Calculated properties

With r²SCAN+rVV10, we obtain for the band of the symmetric Hf-O stretch of O bonded to two Al and Hf (mixed with the skeletal bend at Al bonded to six O; symmetric Al-O stretch of O bonded to two Al and Hf; one mode per cell) at the reacting site after the step O-H* + (O)2HfCl2* → (O)3HfCl* + HCl (earlier: HfCl4 binds at O-H and loses Cl as HCl, then the grafted group loses Cl as HCl to another O-H) on hydroxylated α-Al2O3(0001) (15.3 bridging OH/nm²) (simulation cell of 1.4 nm²) (remark: such values missed their lab check in r2SCAN+rVV10; the product may have lower forms) a harmonic wavenumber of 887 cm-1 and a harmonic wavenumber with D in place of H of 887 cm-1.
With GGA-PBEsol, we obtain for the band of the C-H stretch of CH bonded to two C and Co (5 modes per cell) at the reacting site after the step CoCp(CO)2 → Co(C5H5)(CO)* + CO* on clean Ir(111) (simulation cell of 1.0 nm²) (remark: such values missed their lab check in r2SCAN+rVV10; the product may have lower forms) a harmonic wavenumber (intensity-weighted mean) of 3143 cm-1.
Calculations on the band of the C-C stretch of CH3 bonded to C (mixed with the wag of CH2 bonded to C and Ru; rock of CH2 bonded to C and Ru; the higher in wavenumber of 2 such; one mode per cell) at the reacting site after the step Ru(dmbd)(CO)3 → Ru(dmbd)(CO)2* + CO* (dmbd = 2,3-dimethylbutadiene) on clean W(110) (simulation cell of 1.1 nm²) with rev-vdW-DF2 (remark: such values missed their lab check in r2SCAN+rVV10; the product may have lower forms) yield a harmonic wavenumber of 883 cm-1.
Calculations on the band of the S-H stretch of weakly hydrogen-bonded SH bonded to Ge (2 modes per cell) at the reacting site before the step S-H* + MoO2Cl2 → S-MoO2Cl* + HCl on (2×1)-reconstructed Ge(100) surface with each dimer capped by one SH and one H and all SH on the same side of the row (simulation cell of 1.3 nm²) with rev-vdW-DF2 yield a harmonic wavenumber (intensity-weighted mean) of 2491 cm-1.
With HSE06 at r²SCAN's lattice, we obtain for P on Ge's site next to a vacancy of O in alpha-quartz GeO2 [P3121] (charge -1, C1 symmetry, local vibrational mode: the 3rd highest of 7, mostly of atoms other than the defect's P, in a phonon gap) (remark: its lab check passed, but had no case like this) a harmonic wavenumber of 690 cm-1.
With RPBE at r²SCAN's lattice, we obtain for the complex formed by Si-site Sc and O at an interstitial site in 4H-SiC (4H polytype, charge -1, Cs symmetry, local vibrational mode: the 2nd highest of 3, mostly of atoms other than the defect's O) (remark: may lie within the host's longitudinal optical band) a harmonic wavenumber of 992 cm-1.
With GGA-PBEsol, we obtain for the band of the bend of OH bonded to Si (mixed with the Si-O stretch of OH bonded to Si; motion of the slab's own bonds; the higher in wavenumber of 2 such; 4 modes per cell) at the reacting site before the step O-SiMe3* + WF6 → O-WF5* + SiMe3F (earlier: SiMe3(NMe2) binds at O-H and loses NMe2 as HNMe2) on hydroxylated (101) face of α-cristobalite SiO2 with 4.9 OH nm⁻² present as single silanols (simulation cell of 1.6 nm²) (remark: such values missed their lab check in r2SCAN+rVV10) a harmonic wavenumber (intensity-weighted mean) of 989 cm-1.
With r²SCAN, we obtain for Li on Ga's site next to Sc on Ga's site in wurtzite GaN [P63mc] (charge -2, Cs symmetry, local vibrational mode: the 2nd highest of 9, mostly of atoms other than the defect's Li) (remark: may lie within the host's longitudinal optical band) a harmonic wavenumber of 760 cm-1 and a harmonic wavenumber (¹⁵N in place of ¹⁴N at an N 2.03 Å from the defect's Li) of 753 cm-1.